Calculated properties

compound  space group  system  functional  remark  result
TaSn2S6  C2/m  -  rVV10  -  density of states within about 0.2 eV of the Fermi level 0.231 states/eV per atom; shear modulus (Hill average) 21.03 GPa; Young's modulus (Hill average) 52.90 GPa; Poisson's ratio (Hill average) 0.258
(100)-oriented BiYZr surface  I4/mmm  4.3 Å thin film  r2SCAN meta-GGA  -  density of states within about 0.2 eV of the Fermi level 1.592 states/eV per atom
(100)-oriented MoNiSi surface  Pnma  8.9 Å thin film  DFT-LDA  -  density of states within about 0.2 eV of the Fermi level 0.614 states/eV per atom
(110)-oriented AlCuPdZn surface  P4mm  10.7 Å thin film  HSE06 hybrid DFT  -  density of states within about 0.2 eV of the Fermi level 0.279 states/eV per atom
SrAl2H2  P-3m1  (11-20) surface, 13.5 Å film  HSE06 hybrid DFT  -  density of states within about 0.2 eV of the Fermi level 0.183 states/eV per atom
(0001)-oriented GaMg$_2$ surface  P6$_3$/mmc  14.4 Å thin film  r2SCAN meta-GGA  -  density of states within about 0.2 eV of the Fermi level 0.370 states/eV per atom
CuIn$_2$Pd$_8$  -  slab model of the (100) surface, ~13 Å thick, indexed on the ordered crystal's axes  SG4  -  density of states within about 0.2 eV of the Fermi level 0.604 states/eV per atom
(0001)-oriented In$_6$MgSn$_2$ surface  P$\bar{3}$m1  9.9 Å thin film  r2SCAN meta-GGA  doubtful  density of states within about 0.2 eV of the Fermi level 0.583 states/eV per atom
(001)-oriented Ag$_2$CoCu$_2$ surface  I4/mmm  9.0 Å thin film  r2SCAN meta-GGA  -  density of states within about 0.2 eV of the Fermi level 0.370 states/eV per atom; spin polarisation near the Fermi level -24.15 %; largest spin moment on one atom 1.927 μB
(11$\bar{2}$0)-oriented Ba$_2$NiZn surface  R3m  8.7 Å thin film  r2SCAN-L  -  density of states within about 0.2 eV of the Fermi level 0.762 states/eV per atom
(100)-oriented CuIrZr surface  Cmcm  6.3 Å thin film  DFT (PBEsol)  -  density of states within about 0.2 eV of the Fermi level 0.644 states/eV per atom
BaGdO2  R-3m  (11-20) surface, 7.1 Å film  HSE06 hybrid DFT  -  density of states within about 0.2 eV of the Fermi level 0.230 states/eV per atom; spin polarisation near the Fermi level 40.93 %; largest spin moment on one atom 7.015 μB
(100)-oriented FeNi$_4$Pd surface  C2/m  15.1 Å thin film  optPBE-vdW  -  density of states within about 0.2 eV of the Fermi level 1.038 states/eV per atom; spin polarisation near the Fermi level -68.89 %; largest spin moment on one atom 2.798 μB
(11$\bar{2}$0)-oriented C$_2$CuNZr$_4$ surface  R$\bar{3}$m  6.6 Å thin film  DFT-LDA  -  density of states within about 0.2 eV of the Fermi level 0.531 states/eV per atom
(110)-oriented Pt$_3$Sb$_2$ surface  Ibam  16.7 Å thin film  HSE06 hybrid DFT  -  density of states within about 0.2 eV of the Fermi level 0.305 states/eV per atom
(11$\bar{2}$0)-oriented C$_2$MgSSc$_4$ surface  P$\bar{6}$m2  5.0 Å thin film  DFT (PBEsol)  -  density of states within about 0.2 eV of the Fermi level 0.763 states/eV per atom
(110)-oriented AgMgPtZr surface  F$\bar{4}$3m  4.6 Å thin film  r2SCAN+SOC  -  density of states within about 0.2 eV of the Fermi level 0.789 states/eV per atom
(110)-oriented orthorhombic PdSi surface  -  7.3 Å thin film  DFT (PBEsol)  -  density of states within about 0.2 eV of the Fermi level 0.303 states/eV per atom
YFe4As2  P42/mnm  (100) surface, 3.6 Å film  DFT (PBEsol)  -  density of states within about 0.2 eV of the Fermi level 0.903 states/eV per atom; spin polarisation near the Fermi level -18.31 %; largest spin moment on one atom 2.430 μB
(11$\bar{2}$0)-oriented Ga$_2$Gd surface  P6/mmm  8.4 Å thin film  DFT-LDA  -  density of states within about 0.2 eV of the Fermi level 0.943 states/eV per atom; spin polarisation near the Fermi level -18.79 %; largest spin moment on one atom 6.964 μB
(100)-oriented NiRuScSi$_2$ surface  I$\bar{4}$m2  9.6 Å thin film  r2SCAN meta-GGA  -  density of states within about 0.2 eV of the Fermi level 0.484 states/eV per atom
Rh3Cu7  C2/m  (110) surface, 7.0 Å film  DFT (PBEsol)  -  density of states within about 0.2 eV of the Fermi level 1.093 states/eV per atom
TaW5  C2/m  (100) surface, 19.0 Å film  HSE12s  -  density of states within about 0.2 eV of the Fermi level 0.414 states/eV per atom
(001)-oriented Au$_4$Si surface  C222$_1$  11.7 Å thin film  r2SCAN meta-GGA  -  density of states within about 0.2 eV of the Fermi level 0.291 states/eV per atom